DFT results

Formula  Space group  Case  Functional  Remark  Seebeck coefficient at 600 K and a carrier concentration of 1e+18 cm⁻³ [uV/K]  Seebeck coefficient at 600 K and a carrier concentration of 1e+19 cm⁻³ [uV/K]  Seebeck coefficient at 600 K and a carrier concentration of 1e+20 cm⁻³ [uV/K]  Seebeck coefficient at 600 K and a carrier concentration of 1e+21 cm⁻³ [uV/K]
Li₃IrH₆  Pnma, no. 62  holes in the valence band  r2SCAN+SOC  The holes are so heavy that they may hop rather than move in bands, which the calculation assumes  859  661  462  262
parkerite-type Rh₃Bi₂S₂  -  negative charge carriers (e⁻)  r2SCAN+SOC  The undoped crystal's own electrons and holes change the coefficient by 10 μV/K or more up to 10²¹ per cm³ at 300 K, up to 10²¹ at 600 K and up to 10²¹ at 900 K, and the second set's often at heavier doping and lower temperature too. Those values, of which some even have their sign reversed, hang on the overlap, and on giving electrons and holes the same relaxation time. r2SCAN can close a real gap  4  4  5  5